[r²SCAN + transition-state theory] H_i defect in amorphous In-W oxide, cation ratio In:W = 5:1, 165-atom sample no. 1 (remark: a learned potential made the glass; the activation energy is too high, to judge by measurements on In-Ga-Zn oxides): lg(D / cm² s⁻¹) at 100 °C, Fermi level at EC, with trapping at charge -1 = -19.2, lg(D / cm² s⁻¹) at 200 °C, Fermi level at EC, with trapping at charge -1 = -15.3, lg(D / cm² s⁻¹) at 300 °C, Fermi level at EC, with trapping at charge -1 = -12.8, lg(D / cm² s⁻¹) at 400 °C, Fermi level at EC, with trapping at charge -1 = -11.1
[DD-PBE0 + transition-state theory with r²SCAN prefactors] amorphous indium gallium zinc oxide (In:Ga:Zn = 1:4:1 in atomic ratio) with interstitial hydrogen, mean over samples (remark: a learned potential made the glass; the activation energy is too high, to judge by measurements): lg(D / cm² s⁻¹) at 100 °C, Fermi level at EC, with trapping at charge -1 = -25.4
[HSE06 + transition-state theory with r²SCAN prefactors] interstitial H in amorphous In-Ga-Zn oxide (In:Ga:Zn = 2:2:1), 168-atom sample no. 8 (remark: a learned potential made the glass; the activation energy is too high, to judge by measurements): log10 D (cm²/s) at 100 °C, q = +1 = -15.2, log10 D (cm²/s) at 200 °C, q = +1 = -12.3, log10 D (cm²/s) at 300 °C, q = +1 = -10.5, log10 D (cm²/s) at 400 °C, q = +1 = -9.2
[r²SCAN + transition-state theory] H_i defect in amorphous In-Ti oxide, cation ratio In:Ti = 5:1, 155-atom sample no. 2 (remark: a learned potential made the glass; the activation energy is too high, to judge by measurements on In-Ga-Zn oxides): log10 D (cm²/s) at 100 °C, q = +1 = -19.7, log10 D (cm²/s) at 200 °C, q = +1 = -15.5, log10 D (cm²/s) at 300 °C, q = +1 = -12.9, log10 D (cm²/s) at 400 °C, q = +1 = -10.9